Relaxed structures from a DFT study of V on Si's site at the perfect screw dislocation in Si (Fd-3m)

They can include metastable forms and reference structures, such as a clean host or a free molecule. Learned potentials proposed many of the starting structures, and made any amorphous part.

The defect in the dipole's cell (Si575V, net moment 3 μB), relaxed in r2SCAN:
576
Lattice="20.3435 -18.8596 1.9249 19.8426 18.8596 -1.9245 0 0 15.3992" pbc="T T T"
Si 28.889 9.813 -0.956
Si 13.285 8.965 -0.689
Si 26.655 9.073 -0.734
Si 13.277 6.61 -0.625
Si 15.504 9.771 -0.552
Si 24.412 13.008 -0.577
Si 17.762 5.876 -0.462
Si 24.438 5.926 -0.533
Si 19.98 6.682 -0.451
Si 19.973 9.04 -0.495
Si 22.194 9.844 -0.537
Si 15.504 12.129 -0.52
Si 22.188 12.204 -0.486
Si 17.722 12.932 -0.446
Si 17.79 3.521 -0.32
Si 17.702 15.288 -0.314
Si 19.912 16.105 -0.294
Si 13.568 -0.453 0.048
Si 15.732 0.365 -0.028
Si 39.062 0.389 0.008
Si 19.852 18.458 -0.045
Si 5.596 0.443 0.079
Si 28.79 0.538 0.286
Si 24.659 -3.488 0.397
Si 13.504 -2.812 0.36
Si 5.485 2.788 0.358
Si 34.523 3.469 0.39
Si 26.876 -2.683 0.541
Si 32.306 2.646 0.512
Si 11.318 -3.703 0.644
Si 7.716 3.512 0.609
Si 11.307 -6.022 0.72
Si 7.709 5.887 0.705
Si 29.145 -6.67 0.84
Si 30.016 6.67 0.846
Si 30.02 9.029 0.922
Si 9.055 -6.687 1.043
Si 9.927 9.018 0.972
Si 9.924 6.654 1.052
Si 31.36 -5.902 1.186
Si 27.752 3.685 1.245
Si 27.764 6.004 1.171
Si 12.162 9.761 1.192
Si 25.545 9.848 1.238
Si 31.353 -3.527 1.281
Si 12.202 2.678 1.35
Si 14.408 5.845 1.346
Si 25.545 12.212 1.298
Si 6.763 -2.663 1.377
Si 16.63 6.644 1.439
Si 23.323 6.706 1.403
Si 16.626 9.001 1.388
Si 23.317 9.064 1.371
Si 18.846 9.805 1.43
Si 14.381 12.912 1.393
Si 4.545 -3.487 1.498
Si 33.584 -2.803 1.53
Si 25.567 2.795 1.529
Si 14.422 3.487 1.492
Si 21.104 5.903 1.48
Si 18.838 12.162 1.474
Si 21.056 12.967 1.462
Si 10.284 -0.549 1.603
Si 18.915 2.735 1.637
Si 21.127 3.546 1.615
Si 21.029 15.322 1.603
Si 33.475 -0.458 1.809
Si 25.501 0.436 1.84
Si 23.337 -0.381 1.918
Si 2.2 0.41 1.907
Si 12.403 0.354 1.883
Si 18.988 0.383 1.904
Si 35.699 0.36 1.909
Si 16.78 -0.43 1.954
Si 6.675 -0.338 2.026
Si 19.16 -16.116 2.18
Si 21.376 -15.307 2.211
Si 21.28 -3.545 2.21
Si 16.831 -2.783 2.186
Si 21.349 -12.954 2.332
Si 19.083 -6.693 2.35
Si 21.307 -5.9 2.348
Si 14.619 -3.59 2.291
Si 23.49 -2.723 2.256
Si 35.658 2.704 2.265
Si 4.362 3.577 2.286
Si 16.881 -12.217 2.372
Si 23.565 -12.139 2.41
Si 19.045 -9.039 2.445
Si 14.633 -5.946 2.422
Si 14.661 -13.026 2.467
Si 16.85 -9.855 2.451
Si 23.606 -9.779 2.456
Si 25.796 -6.625 2.516
Si 10.154 -2.773 2.511
Si 12.411 -9.093 2.625
Si 25.815 -8.982 2.603
Si 12.417 -6.743 2.632
Si 28.046 -3.492 2.585
Si 31.153 3.48 2.557
Si 28.031 -5.86 2.705
Si 8.812 2.87 2.655
Si 31.151 5.845 2.697
Si 28.805 0.56 2.808
Si 8.71 0.563 2.93
Si 28.89 9.828 2.901
Si 7.935 -5.868 3.034
Si 11.057 5.851 3.044
Si 32.509 -6.748 3.109
Si 28.906 2.866 3.085
Si 26.66 9.073 3.143
Si 7.946 -3.499 3.153
Si 30.252 -2.77 3.228
Si 11.059 3.484 3.183
Si 13.282 6.635 3.231
Si 26.662 6.715 3.157
Si 13.278 8.998 3.166
Si 24.439 5.932 3.327
Si 15.504 9.78 3.298
Si 22.19 9.837 3.31
Si 15.498 12.137 3.33
Si 24.409 12.995 3.261
Si 34.713 -3.591 3.448
Si 17.756 5.868 3.386
Si 19.975 6.675 3.395
Si 19.97 9.033 3.352
Si 22.187 12.195 3.36
Si 17.716 12.94 3.406
Si 3.396 -2.721 3.48
Si 15.562 2.699 3.473
Si 17.779 3.511 3.525
Si 24.456 3.577 3.453
Si 17.694 15.297 3.54
Si 36.925 -2.785 3.55
Si 22.245 2.768 3.561
Si 19.905 16.108 3.561
Si 26.771 -0.341 3.711
Si 3.244 -0.382 3.822
Si 36.876 -0.431 3.783
Si 15.604 0.357 3.83
Si 22.291 0.417 3.831
Si 39.082 0.387 3.832
Si 19.832 18.459 3.829
Si 13.378 -0.459 3.93
Si 20.102 -0.402 3.858
Si 5.407 0.437 3.898
Si 32.5 0.356 3.857
Si 22.499 -16.101 4.106
Si 18.031 -15.341 4.138
Si 17.947 -3.556 4.133
Si 20.163 -2.754 4.105
Si 30.382 -0.548 4.137
Si 24.638 -3.487 4.242
Si 13.489 -2.804 4.209
Si 5.473 2.797 4.211
Si 18.009 -12.983 4.277
Si 24.687 -12.927 4.334
Si 20.228 -12.173 4.263
Si 20.214 -9.812 4.322
Si 15.756 -6.727 4.335
Si 22.439 -6.659 4.298
Si 17.971 -5.907 4.261
Si 34.52 3.488 4.252
Si 13.536 -12.243 4.437
Si 15.729 -9.088 4.38
Si 22.444 -9.019 4.35
Si 24.662 -5.851 4.397
Si 26.857 -2.666 4.362
Si 32.299 2.68 4.391
Si 26.911 -12.148 4.511
Si 13.519 -9.889 4.516
Si 26.934 -9.792 4.534
Si 11.257 -3.527 4.458
Si 7.658 3.686 4.496
Si 11.266 -5.902 4.556
Si 7.67 6.005 4.572
Si 29.151 -6.684 4.695
Si 30.018 6.651 4.689
Si 29.156 -9.043 4.778
Si 9.94 9.025 4.829
Si 30.009 9.014 4.77
Si 9.049 -6.668 4.902
Si 9.923 6.667 4.899
Si 31.402 -6.021 5.021
Si 27.803 5.883 5.035
Si 31.415 -3.702 5.095
Si 27.811 3.509 5.131
Si 12.165 9.777 5.073
Si 25.528 9.871 5.086
Si 6.773 -2.697 5.196
Si 12.212 2.649 5.227
Si 14.408 5.833 5.192
Si 16.627 8.999 5.236
Si 23.31 9.067 5.221
Si 25.53 12.225 5.153
Si 4.553 -3.508 5.335
Si 14.43 3.471 5.345
Si 21.096 5.907 5.33
Si 16.63 6.639 5.288
Si 23.313 6.709 5.255
Si 18.849 9.804 5.278
Si 18.843 12.162 5.319
Si 14.383 12.913 5.253
Si 21.063 12.971 5.309
Si 33.599 -2.812 5.379
Si 25.58 2.786 5.38
Si 21.04 15.328 5.447
Si 8.69 0.532 5.451
Si 18.906 2.737 5.483
Si 21.117 3.551 5.462
Si 33.665 -0.453 5.691
Si 6.572 -0.373 5.73
Si 18.967 0.385 5.731
Si 25.69 0.441 5.658
Si 16.775 -0.427 5.76
Si 23.464 -0.374 5.758
Si 2.197 0.414 5.803
Si 35.83 0.362 5.767
Si 12.299 0.324 5.877
Si 19.166 -16.122 6.025
Si 21.378 -15.313 6.046
Si 16.82 -2.776 6.032
Si 14.612 -3.593 6.136
Si 21.29 -3.531 6.063
Si 23.506 -2.717 6.115
Si 35.677 2.703 6.108
Si 4.357 3.577 6.14
Si 21.351 -12.954 6.176
Si 16.884 -12.211 6.227
Si 19.105 -9.053 6.247
Si 19.093 -6.693 6.19
Si 21.314 -5.888 6.202
Si 14.662 -13.014 6.326
Si 23.572 -12.151 6.258
Si 16.878 -9.852 6.28
Si 23.565 -9.793 6.29
Si 14.631 -5.95 6.263
Si 25.795 -9.015 6.426
Si 12.406 -6.732 6.435
Si 25.788 -6.653 6.359
Si 28.01 -3.501 6.406
Si 8.822 2.754 6.362
Si 31.124 3.481 6.435
Si 12.393 -9.091 6.455
Si 28.012 -5.868 6.547
Si 10.162 -2.883 6.504
Si 31.135 5.85 6.555
Si 30.361 -0.579 6.658
Si 28.88 9.814 6.745
Si 10.265 -0.577 6.781
Si 7.917 -5.862 6.893
Si 30.258 -2.886 6.934
Si 11.042 5.845 6.887
Si 32.505 -6.728 7.007
Si 7.914 -3.497 7.032
Si 11.029 3.478 7.006
Si 26.651 6.724 6.959
Si 13.29 8.965 7.011
Si 26.648 9.073 6.966
Si 28.916 2.755 7.078
Si 13.279 6.61 7.075
Si 15.508 9.771 7.147
Si 24.412 13.008 7.123
Si 17.762 5.877 7.238
Si 24.437 5.926 7.167
Si 19.98 6.683 7.249
Si 19.972 9.04 7.205
Si 22.193 9.844 7.163
Si 15.505 12.129 7.179
Si 22.188 12.204 7.214
Si 34.71 -3.592 7.304
Si 3.417 -2.725 7.318
Si 15.577 2.712 7.332
Si 24.45 3.57 7.298
Si 17.722 12.932 7.253
Si 36.919 -2.783 7.411
Si 22.237 2.766 7.401
Si 17.789 3.522 7.379
Si 17.702 15.287 7.385
Si 19.912 16.103 7.405
Si 32.395 0.322 7.562
Si 22.288 0.412 7.634
Si 13.567 -0.451 7.748
Si 3.375 -0.384 7.672
Si 20.081 -0.403 7.684
Si 26.666 -0.372 7.705
Si 36.874 -0.433 7.682
Si 15.729 0.372 7.671
Si 39.062 0.387 7.707
Si 19.852 18.455 7.653
Si 5.597 0.441 7.777
Si 22.489 -16.091 7.961
Si 18.043 -15.337 7.984
Si 17.941 -3.563 7.973
Si 20.154 -2.755 7.951
Si 28.785 0.532 7.986
Si 18.015 -12.982 8.126
Si 20.234 -12.179 8.113
Si 17.967 -5.922 8.108
Si 24.646 -3.505 8.097
Si 13.5 -2.811 8.06
Si 5.486 2.787 8.057
Si 34.526 3.47 8.09
Si 24.686 -12.926 8.197
Si 20.223 -9.821 8.16
Si 15.752 -9.084 8.221
Si 22.446 -9.021 8.204
Si 15.747 -6.725 8.186
Si 22.438 -6.663 8.151
Si 24.661 -5.864 8.245
Si 26.866 -2.696 8.239
Si 32.308 2.647 8.211
Si 13.525 -12.231 8.29
Si 11.315 -3.701 8.344
Si 7.718 3.51 8.307
Si 26.903 -12.128 8.407
Si 13.521 -9.866 8.353
Si 26.909 -9.777 8.4
Si 11.304 -6.02 8.42
Si 7.71 5.885 8.404
Si 29.145 -6.671 8.54
Si 30.014 6.668 8.546
Si 29.146 -9.035 8.621
Si 30.013 9.028 8.619
Si 9.052 -6.686 8.743
Si 9.932 9.017 8.669
Si 9.925 6.653 8.751
Si 31.36 -5.902 8.886
Si 27.751 3.684 8.945
Si 27.762 6.003 8.87
Si 12.166 9.76 8.891
Si 25.543 9.849 8.94
Si 31.353 -3.528 8.981
Si 14.408 5.846 9.047
Si 25.544 12.213 8.999
Si 6.763 -2.663 9.077
Si 12.202 2.679 9.05
Si 16.631 6.645 9.139
Si 23.323 6.707 9.104
Si 16.627 9.002 9.089
Si 23.316 9.065 9.071
Si 18.847 9.806 9.131
Si 14.381 12.911 9.092
Si 4.545 -3.487 9.198
Si 33.584 -2.804 9.23
Si 25.566 2.793 9.228
Si 14.422 3.488 9.194
Si 21.103 5.904 9.18
Si 18.838 12.162 9.174
Si 21.056 12.968 9.162
Si 10.283 -0.549 9.303
Si 18.915 2.736 9.337
Si 21.126 3.546 9.315
Si 21.029 15.323 9.303
Si 33.475 -0.459 9.509
Si 25.5 0.434 9.54
Si 16.777 -0.423 9.649
Si 23.336 -0.383 9.617
Si 2.203 0.403 9.595
Si 12.402 0.355 9.583
Si 18.987 0.385 9.604
Si 35.699 0.359 9.608
Si 6.675 -0.338 9.726
Si 19.159 -16.12 9.881
Si 21.371 -15.306 9.9
Si 21.278 -3.541 9.91
Si 16.827 -2.774 9.88
Si 21.345 -12.949 10.036
Si 19.087 -6.701 10.041
Si 14.618 -3.589 9.989
Si 23.489 -2.725 9.957
Si 35.657 2.703 9.967
Si 4.361 3.576 9.982
Si 16.883 -12.221 10.077
Si 23.564 -12.146 10.112
Si 16.875 -9.86 10.131
Si 19.101 -9.062 10.077
Si 14.631 -5.945 10.123
Si 21.307 -5.896 10.053
Si 14.659 -13.025 10.166
Si 23.563 -9.786 10.15
Si 25.79 -6.628 10.217
Si 10.152 -2.772 10.212
Si 12.403 -9.092 10.32
Si 25.786 -8.984 10.282
Si 12.415 -6.743 10.331
Si 28.041 -3.496 10.284
Si 31.153 3.479 10.255
Si 28.027 -5.864 10.404
Si 8.811 2.87 10.355
Si 31.152 5.844 10.396
Si 28.803 0.559 10.507
Si 8.709 0.563 10.631
Si 28.891 9.828 10.6
Si 7.933 -5.867 10.735
Si 11.057 5.85 10.744
Si 32.509 -6.749 10.808
Si 28.906 2.864 10.784
Si 26.661 9.073 10.843
Si 7.945 -3.498 10.854
Si 30.248 -2.773 10.927
Si 11.059 3.484 10.883
Si 13.282 6.635 10.931
Si 26.662 6.715 10.856
Si 13.278 8.997 10.867
Si 24.439 5.932 11.026
Si 15.504 9.78 10.998
Si 22.19 9.837 11.011
Si 15.498 12.137 11.03
Si 24.409 12.998 10.962
Si 34.712 -3.593 11.147
Si 17.756 5.868 11.086
Si 19.976 6.676 11.095
Si 19.97 9.033 11.053
Si 22.187 12.196 11.061
Si 17.716 12.94 11.106
Si 36.924 -2.788 11.249
Si 3.395 -2.718 11.18
Si 15.562 2.699 11.174
Si 17.779 3.511 11.225
Si 24.456 3.577 11.153
Si 17.694 15.297 11.24
Si 22.246 2.768 11.261
Si 19.905 16.109 11.261
Si 26.77 -0.342 11.411
Si 3.242 -0.378 11.52
Si 36.875 -0.435 11.482
Si 15.604 0.357 11.53
Si 22.291 0.417 11.53
Si 39.08 0.384 11.531
Si 19.832 18.46 11.529
Si 13.379 -0.459 11.63
Si 20.102 -0.402 11.557
Si 5.406 0.438 11.597
Si 32.498 0.353 11.557
Si 22.502 -16.113 11.789
Si 18.031 -15.345 11.839
Si 17.945 -3.554 11.815
Si 20.162 -2.754 11.806
Si 30.38 -0.551 11.836
Si 24.637 -3.488 11.944
Si 13.489 -2.804 11.909
Si 5.471 2.797 11.91
Si 18.01 -12.986 11.982
Si 24.685 -12.929 12.04
Si 20.23 -12.179 11.972
Si 20.212 -9.817 12.003
Si 15.757 -6.728 12.034
Si 22.436 -6.66 12.004
Si 17.969 -5.902 11.951
Si 34.518 3.485 11.952
Si 13.538 -12.244 12.137
Si 15.739 -9.089 12.066
Si 22.438 -9.02 12.062
Si 24.659 -5.851 12.098
Si 26.856 -2.667 12.062
Si 32.298 2.678 12.09
Si 26.91 -12.148 12.207
Si 13.524 -9.89 12.197
Si 26.923 -9.793 12.216
Si 11.257 -3.527 12.158
Si 7.656 3.687 12.195
Si 11.266 -5.902 12.256
Si 7.668 6.007 12.271
Si 29.148 -6.686 12.394
Si 30.02 6.651 12.388
Si 29.148 -9.044 12.465
Si 9.932 9.026 12.524
Si 30.018 9.014 12.465
Si 9.049 -6.668 12.601
Si 9.921 6.668 12.597
Si 31.4 -6.024 12.719
Si 27.805 5.884 12.734
Si 31.411 -3.706 12.793
Si 27.813 3.509 12.83
Si 12.16 9.776 12.77
Si 25.53 9.871 12.786
Si 6.772 -2.695 12.897
Si 12.212 2.649 12.927
Si 14.408 5.832 12.893
Si 16.626 8.999 12.937
Si 23.312 9.066 12.922
Si 25.531 12.225 12.852
Si 4.552 -3.504 13.036
Si 14.431 3.47 13.046
Si 21.096 5.906 13.029
Si 16.63 6.639 12.989
Si 23.314 6.709 12.955
Si 18.848 9.804 12.978
Si 18.843 12.163 13.019
Si 14.382 12.913 12.952
Si 21.062 12.972 13.009
Si 33.595 -2.818 13.077
Si 25.581 2.787 13.079
Si 21.04 15.33 13.148
Si 8.689 0.533 13.152
Si 18.906 2.736 13.183
Si 21.117 3.551 13.162
Si 33.659 -0.462 13.39
Si 6.571 -0.371 13.431
Si 18.968 0.383 13.43
Si 25.691 0.443 13.357
Si 16.777 -0.434 13.457
Si 23.465 -0.373 13.458
Si 35.822 0.349 13.465
Si 2.196 0.417 13.504
Si 12.299 0.324 13.577
Si 19.165 -16.127 13.727
Si 21.387 -15.339 13.726
Si 16.825 -2.784 13.726
Si 14.615 -3.596 13.834
Si 21.291 -3.535 13.764
Si 23.506 -2.714 13.816
Si 35.665 2.685 13.808
Si 4.356 3.578 13.84
Si 21.361 -12.993 13.869
Si 16.886 -12.211 13.93
Si 19.066 -9.021 13.885
Si 19.082 -6.68 13.874
Si 21.312 -5.891 13.909
Si 14.666 -13.015 14.026
Si 23.567 -12.152 13.961
Si 16.868 -9.851 13.97
Si 23.575 -9.793 13.996
Si 14.632 -5.951 13.963
Si 12.405 -9.092 14.147
Si 25.8 -9.019 14.113
Si 12.408 -6.734 14.133
Si 25.785 -6.654 14.061
Si 28.01 -3.501 14.106
Si 8.819 2.756 14.062
Si 31.126 3.483 14.134
Si 28.009 -5.868 14.247
Si 10.164 -2.883 14.204
Si 31.139 5.852 14.254
Si 30.36 -0.58 14.357
Si 10.265 -0.577 14.48
Si 7.918 -5.863 14.593
Si 30.257 -2.886 14.633
Si 11.04 5.846 14.586
Si 32.503 -6.728 14.707
Si 7.915 -3.497 14.732
Si 11.027 3.478 14.705
Si 26.653 6.724 14.658
Si 28.92 2.76 14.777
Si 34.709 -3.593 15.003
Si 3.415 -2.72 15.021
Si 15.579 2.707 15.032
Si 24.451 3.571 14.997
Si 36.919 -2.784 15.111
Si 22.238 2.766 15.101
Si 32.394 0.321 15.261
Si 22.288 0.412 15.334
Si 3.372 -0.377 15.377
Si 20.082 -0.406 15.383
Si 26.672 -0.363 15.404
Si 36.874 -0.434 15.382
Si 22.488 -16.089 15.662
Si 18.023 -15.355 15.683
Si 17.942 -3.568 15.672
Si 20.155 -2.758 15.651
Si 18.007 -13.007 15.826
Si 20.231 -12.268 15.786
Si 17.969 -5.925 15.807
Si 24.686 -12.925 15.896
V 20.229 -9.83 15.867
Si 15.754 -9.085 15.92
Si 22.524 -8.992 15.929
Si 15.749 -6.727 15.885
Si 22.462 -6.651 15.852
Si 24.671 -5.839 15.945
Si 13.529 -12.229 15.99
Si 26.902 -12.126 16.107
Si 13.526 -9.864 16.052
Si 26.908 -9.775 16.099
Si 29.144 -9.034 16.319
